## SnGe6Si in P3m1, neutral Ge vacancy (site 2 of 6), 32-atom cell, from the pure elements
DFT-LDA results
remark: doubtful: it includes the strain energy of another functional's geometry
E_form: 2.28 eV

## ordered Ge₁.₅Si₁.₅N₄ in Imm2, No. 44, neutral vacancy on the N sublattice (V_N) (site 3 of 4), 28-atom supercell, referenced to the pure elements
DFT (PBE) results
E_form: 3.65 eV